We ran r²SCAN+rVV10 on r²SCAN geometries on cleavage fracture on a (111) plane decorated with Fe_Ir substitutional defects in cubic iridium (space group #225) (Γ_Fe = 3.91 nm⁻² (1 per 4 primitive 2D cells), cell charge q = 0, cleaved between atomic planes spaced by 2.22 Å) (remark: not checked against measurements) and found that its relaxed work of separation (both faces together) is 5.94 J/m².

We ran rev-vdW-DF2 on the band of the Si-H stretch of SiH bonded to three Si (2 modes per cell) beside the reacting site before the step Ge2H6(g) → GeH3* + GeH3* (at two bonded surface atoms (bare Si and bare Ge)) on H/Si(110) (H-capped everywhere but the reacting site) (1.3 nm² surface cell) (remark: not checked against measurements) and found that its infrared intensity (per cell, field normal to the surface) is 20 km/mol.

We ran rev-vdW-DF2 on the reaction Al(N(CH3)2)(C2H5)2* → Al(N(CH3)2)(C2H5)* + C2H5* on Al-terminated D023-ZrAl3(110) (remark: this method puts whole depositions too far uphill) and found that its reaction energy (each species adsorbed separately) is -0.19 eV.

When a lone Mg adatom at a B-type step edge on the Mg(0001) surface is calculated with transition-state theory on PBEsol with r²SCAN+rVV10's prefactor (remark: the same calculation in r2SCAN+rVV10 missed its lab check on barriers; only a scale, as the barrier is under 3 kT), the rate per path of descending the step by a hop (250 °C) is 1.1e+11 s⁻¹ and the rate per path of descending the step by a hop (400 °C) is 2.2e+11 s⁻¹.

We ran rev-vdW-DF2 + harmonic transition-state theory on inward diffusion of P at the Si-terminated C49-TiSi2(021) surface (axes a < c < b, 1.2 P atoms/nm², from its most stable site on the surface to that up to 2.37 Å deep) (remark: not checked against measurements; the real surface would probably be partly covered by its own adatoms; the saddle leads to a state with a displaced host atom) and found that its log10 of the rate constant in s⁻¹ (200 °C) is -26.3, its log10 of the rate constant in s⁻¹ (300 °C) is -19.6 and its log10 of the rate constant in s⁻¹ (400 °C) is -14.9.

When an ordered monolayer of the thiol C4H10S (R-SH → RS* + ½ H2, R = butyl) on pristine Re(0001) (grafting density 4.36 molecules/nm², 2 per simulation cell) is calculated with rev-vdW-DF2 (remark: this kind of calculation missed its lab check), the monolayer thickness (from the uncoated surface's top atom to the molecules', not counting H) is 5.9 Å.

When the reaction of Ta(CH3)Cl2F2 with HF to form TaCl2F3 and CH4 in the gas phase is calculated with transition-state theory with Eckart tunneling on PBE0-D3(BJ)//ωB97X-D3(BJ) (remark: the same calculation in ωB97M-V missed its lab check on rates), the log10 of the rate constant in cm³ molecule⁻¹ s⁻¹ (100 °C, high-pressure limit) is -15.7, the log10 of the rate constant in cm³ molecule⁻¹ s⁻¹ (200 °C, high-pressure limit) is -15.3, the log10 of the rate constant in cm³ molecule⁻¹ s⁻¹ (300 °C, high-pressure limit) is -15.0 and the log10 of the rate constant in cm³ molecule⁻¹ s⁻¹ (400 °C, high-pressure limit) is -14.8.

When tin replacing niobium at the pure edge (1/2)⟨111⟩ dislocation in cubic niobium (space group #229) (1/2⟨111⟩(110) slip system, dislocation line along ⟨112⟩, one defect every 8.0 Å along the dislocation) is calculated with r²SCAN on PBEsol geometries (remark: this method missed its lab check in other metals), the binding energy to the dislocation (positive if they attract) is -0.01 eV.

When a free-standing (001) film of 6 cation layers cut from antipolar orthorhombic (Pbca) HfO2 (indexed on a 10.0 × 5.2 × 5.0 Å cell, bare) is calculated with PBEsol on r²SCAN+rVV10 geometries (remark: not checked against measurements; it may have no barrier to the lower form; only metastable), the surface energy (mean of both faces) is 1.77 J/m2, the energy relative to the bulk monoclinic (P21/c) phase is 521.2 meV per cation and the magnitude of the difference between its faces' vacuum levels is 0.00 eV.

We ran HSE06 on r²SCAN geometries on an O atom (bonded to 3 Ga; 3.75 Å from the defect) at interstitial H (charge -1; as H on metal; nearest metals Ga at 1.5 Å, Ga at 2.4 Å, Ga at 3.1 Å, Ga at 3.2 Å and Ga at 3.3 Å) in amorphous Ga2O3 (remark: such values missed their lab check; a learned potential made the glass; usually not the lowest form at this charge) and found that its quadrupole coupling C_Q of ¹⁷O is 5.42 MHz.

We ran rev-vdW-DF2 on the reaction MoBr4* → MoBr3* + Br* on Si-terminated Mo3Si(110) precovered with 8.9 Si per nm² (1.35 nm² cell) (remark: this method missed its lab check on clean surfaces' barriers; an adsorbed state may be short-lived; the saddle has no imaginary mode on a rigid slab) and found that its activation barrier from the adsorbed reactant is 0.01 eV.

When the antimony interstitial in orthorhombic rhodium silicide (space group #62) is calculated with RPBE on r²SCAN geometries (remark: not checked against measurements; it pushes an atom of Si off its site), the solution energy (against bulk Sb) is 3.46 eV.

When the aqueous cleavage of the Si-O bond of Si-OH at a bridgehead of the cage Si(OSiH2O)3SiH (a cluster model of SiO2) by H3PO4 (3 additional explicit H₂O, etchant at 1 mol L⁻¹, associative reaction path) is calculated with r²SCAN-D4/SMD//B3LYP-D4 (remark: this method missed its lab check; the change with temperature is unreliable), the log10 of the Eyring rate per bond in s⁻¹ (80 °C, 1 mol/L of etchant) is 1.8 and the log10 of the Eyring rate per bond in s⁻¹ (160 °C, 1 mol/L of etchant) is 1.7.

We ran HSE06 on an added O atom (bonded to 2 Si at 1.58 to 1.63 Å with an angle of 151°; 3.1 Å into the amorphous SiO2 from the SiO2/HfO2 interface nearest the channel's upper face) at interstitial O (charge -2; 3.1 Å into the amorphous SiO2 from the SiO2/HfO2 interface nearest the channel's upper face) in a stack of HfO2-on-SiO2 dielectric stack on the (001) surface of silicon (remark: one small model of the interface; includes a wider rearrangement of the stack; atoms move off their sites) and found that its intrinsic-atomic-orbital (IAO) charge of O (ground state) is -0.92 e.

When the elementary step SiH4(ad) → SiH3(ad) + H(ad) on acac-modified Mo(110) (ligand density 2.3 nm⁻²) (1.75 nm² cell, acac: acetylacetonate) is calculated with harmonic transition-state theory on rev-vdW-DF2 (remark: this method missed its lab check on clean surfaces' barriers; an adsorbed state may be short-lived; it may split as it lands; the layer has a lower arrangement that the search missed; no saddle, as the path falls straight to the products), the log10 of the forward rate constant in s⁻¹ (200 °C) is 12.5, the log10 of the forward rate constant in s⁻¹ (300 °C) is 12.6 and the log10 of the forward rate constant in s⁻¹ (400 °C) is 12.6.

When the band of the Si-O stretch of OH bonded to Hf and Si (one mode per cell) at the reacting site before the step O-HfCl3* + H2O2 → O-HfCl2(OOH)* + HCl (earlier: HfCl4 binds at O-H and loses Cl as HCl) on α-cristobalite SiO2(101) with 4.9 single silanols per nm² (1.6 nm² cell) is calculated with PBEsol, the mean length of the stretching bonds is 1.685 Å.

When a Si dangling bond (backed by two Si and one Ge, a model of the Pb1 centre) near the interface of SiO2 on Si0.5Ge0.5(001) pseudomorphic to Si (1.0 Å into the Si0.5Ge0.5 from interface 1, total charge 0, reaction: Si-H → H in one of that atom's back bonds) is calculated with HSE06 + transition-state theory with a kT/h prefactor (remark: one path at one site in one model; this method missed its lab check), the log10 of the zero-point-corrected forward rate per second (at 125 °C) is -11.2 and the log10 of the zero-point-corrected forward rate per second (at 400 °C) is -1.1.

When Ca/GaS monolayer with one upper-face S monovacancy (one Ca atom, no substrate) is calculated with RPBE on r²SCAN+rVV10 geometries (remark: the same calculation in r2SCAN+rVV10 missed its lab check), the energy relative to the free atom (at the transition state for passing through) is 0.11 eV and the energy relative to an adatom on the pristine sheet (at the transition state for passing through) is 1.22 eV.

We ran r²SCAN with semicore states on an O atom (bonded to 2 In and 1 Zn at 1.82 to 2.10 Å) in a-InGaZnO (In:Ga:Zn = 5:1:6) (pristine, quenched model 5) (remark: such values missed their lab check; a learned potential made the glass) and found that its quadrupole coupling C_Q of ¹⁷O is 4.00 MHz.

We ran r²SCAN+rVV10 on the reaction Zr(THF)2* + 4 F* → Zr vacancy + ZrF4(THF)2(g) at a top Zr atom (originally bonded to 6 F; already out on the surface, 6.4 Å from its lattice site) on fluorinated m-ZrO2(-111) with 18.0 F/nm² (on a reconstructed surface, cell area 1.33 nm²) (remark: not checked against measurements; the last uptake includes an O atom's return to its site; the surface has many rebuilt forms, and lower ones may exist; the surface is metastable, as it has a lower form) and found that its desorption energy of the etch product is 3.88 eV.

When a Zn atom (bonded to 4 O; 3.68 Å from the defect) (the lower in coupling of 2 such) at interstitial H (charge +1; as a hydroxyl; nearest metals Zn at 2.4 Å, Zn at 2.5 Å, Zn at 2.5 Å, Zn at 2.7 Å and In at 3.2 Å) in a-InGaZnO (In:Ga:Zn = 1:1:4) is calculated with LAK on r²SCAN geometries (remark: such values missed their lab check; a learned potential made the glass; the sign means little, as η is near 1), the quadrupole coupling C_Q of ⁶⁷Zn is 14.7 MHz.

We ran HSE06-D3(BJ)//r²SCAN+rVV10 on the etch step (*Ge)2GeCl2 → the surface without it + GeCl2(g) (GeCl2 leaving; once the site has reacted with 1 HCl) on Ge(100)-(2×1), with one H on each dimer atom (1.28 nm² cell) (remark: its k-points omit Γ, so the gap may be too wide; the saddle may be that of another motion) and found that its theoretical gap of the thin slab with its surface states (at the transition state) is 0.74 eV.

We ran rev-vdW-DF2 on the reaction SiH3N(CH3)2* → N(CH3)2* + SiH3* on Si-terminated CoSi2(111) precovered with 2.7 Me-amd per nm² (1.49 nm² cell, Me-amd: N,N'-dimethylacetamidinate) (remark: this method missed its lab check on clean surfaces' barriers; the layer has a lower arrangement that the search missed; the layer rearranges into a higher form than its reference, and a lower one may exist; only an estimate, as no saddle converged; it binds differently on the clean surface; the clean surface's cell may differ in width; the clean surface's value is doubtful) and found that its energy of the transition state less that on the clean surface, both relative to the gas is 1.02 eV.

We ran transition-state theory on r²SCAN+rVV10 on a single N adatom on the W(100) surface (remark: this method missed its lab check on barriers; probably depends on the cell's size; the slab's magnetism may be an artefact) and found that its rate per path of hopping in the easiest direction (25 °C) is 0.37 s⁻¹, its rate per path of hopping in the easiest direction (100 °C) is 170 s⁻¹, its rate per path of hopping in the easiest direction (250 °C) is 180000 s⁻¹ and its rate per path of hopping in the easiest direction (400 °C) is 8.3e+06 s⁻¹.

We ran harmonic transition-state theory on rev-vdW-DF2 on SiHCl3* → SiHCl2* + Cl* on Co/Si-terminated CoSi(100) with 1.3 iPr-amd per nm² (1.56 nm² cell, iPr-amd: N,N'-diisopropylacetamidinate) (remark: this method missed its lab check on clean surfaces' barriers; any barrier to entering the layer is left out; the saddle is mainly another motion than the bond's breaking) and found that its log10 of the reaction probability per collision from the gas (300 °C, if the layer doesn't block it) is -0.8.

We ran PBEsol with a finer k-mesh on r²SCAN+rVV10 geometries on (001)-oriented polar orthorhombic Hf0.5Zr0.5O2 (space group Pca2_1) between short-circuited (111)-oriented copper electrodes (8 cation planes thick, ordered alloy, fcc Cu strained to fit the film, abrupt single-domain model, polarization counted from cubic fluorite, polarized from bottom to top, with one O moved from the film's outermost layer into the electrode at the bottom interface, one per 79 Å², neutral cell) (remark: the same calculation in r2SCAN+rVV10 missed its lab check; the moved atom left the layer that it was put in; includes the electrode's rearranging) and found that its energy to move that O into the electrode is 0.28 eV.

When the pre-reaction complex of the gas-phase ligand exchange WO(CH3)2F2 + Al(CH3)3 → WO(CH3)3F + Al(CH3)2F (multiplicity = 1) is calculated with ωB97M-V//ωB97X-D3(BJ) (remark: not checked against measurements), the enthalpy at 298 K relative to the separated reactants is -53.1 kJ/mol.

We ran TASK on r²SCAN geometries on Ge-doped GaSb (F-43m, 6.25% of Sb sites substituted, 1.1×10²¹ cm⁻³) (neutral dopants in a periodic supercell, lattice constants fixed at the undoped r2SCAN+rVV10 values, without SOC) (remark: not checked against measurements) and found that its energy of the conduction valley at L relative to the band edge (undoped host) is 0.225 eV, its change on doping in the energy of the conduction valley at L relative to the band edge is 0.018 eV, its energy of the conduction valley at 0.81 of the way from Γ to X relative to the band edge (undoped host) is 0.683 eV and its change on doping in the energy of the conduction valley at 0.81 of the way from Γ to X relative to the band edge is 0.029 eV.

When a C atom (bonded to 3 H and N; C-N 1.44 Å; one of 7 alike) of intact adsorbed Sn(NMe2)4 on clean, distorted cubic TaN(100) surface (at a coverage of 0.65/nm²) is calculated with r²SCAN ΔSCF on r²SCAN+rVV10 geometries (remark: not checked against measurements; the thin slab distorts; the surface is metastable, as it has a lower form; the slab is probably too thin, so it may be 0.4 eV off; at best metastable, as a reacted form is lower), the core-level C 1s binding-energy shift (relative to C bonded to 3 H and N in gaseous Sn(NMe2)4, after adding the adsorbate-free surface's work function) is -1.29 eV, the initial-state part of the C 1s shift (relative to C bonded to 3 H and N in gaseous Sn(NMe2)4, after adding the adsorbate-free surface's work function) is 1.03 eV and the final-state (screening) part of the C 1s shift (relative to C bonded to 3 H and N in gaseous Sn(NMe2)4, after adding the adsorbate-free surface's work function) is -2.32 eV.

When interstitial Cl in Ti (space group P63/mmc) (most stable site, Cl next to 6 Ti, Cl taken from HCl with release of H2) is calculated with r2SCAN (remark: not checked against measurements), the solution energy (without zero-point energy) is 0.30 eV and the solution energy (with zero-point energy) is 0.32 eV.

We ran RPBE//r²SCAN+rVV10 on the etch step SF6(g) → 2 F (each on 2 Ru) + SF4 (on 1 Ru), where the SF4 is held only through its F, with no bond from its S to the surface (SF6 breaking its S-F bond) on bare Ru(10-10) surface (0.92 nm² supercell) (remark: not checked against measurements; its electronic state is in doubt; r2SCAN+rVV10's magnetism here may be an artefact) and found that its adsorption energy before reaction (negative if bound) is 0.26 eV and its reaction energy (from the separated reactants to the product) is -2.48 eV.

We ran r2SCAN on cubic SrTiO3 (Pm-3m) with Sn at 3.7% of the Ti positions and a dopant density of 6.2 × 10²⁰ /cm³ (periodic array of neutral dopants, at the undoped r2SCAN lattice, site symmetry m-3m) (remark: not checked against measurements; forms that distort the whole host were lower) and found that its mean nearest-neighbor distance of Sn is 2.013 Å, its displacement of Sn from the lattice site is 0.00 Å and its mean nearest-neighbor distance of the replaced atom in the undoped host is 1.953 Å.